NbKN₂ (Fd-3m, cubic)
functional: r²SCAN
electron band mass: 0.46 m0

CoZnS₂ (P-4m2, tetragonal)
functional: rVV10
electron band mass: 2.28 m0

Ca₅BaO₆ (C2/m, monoclinic)
functional: HSE
remark: doubtful
electron band mass: 0.54 m0

InBN₂ (R3m, rhombohedral)
functional: optB88-vdW
electron band mass: 0.16 m0

TaScPb₂O₆ (Pmm2, orthorhombic)
functional: GGA-PBEsol
electron band mass: 0.32 m0

TiBeCdSe₄ (I-4, tetragonal)
functional: GGA-PBEsol
electron band mass: 0.64 m0

NiWO4 (P2/c), at 8 GPa
functional: r²SCAN
electron band mass: 0.99 m0

Na₂H₄InO₄Br (P4/nmm, tetragonal)
functional: GAM
electron band mass: 0.43 m0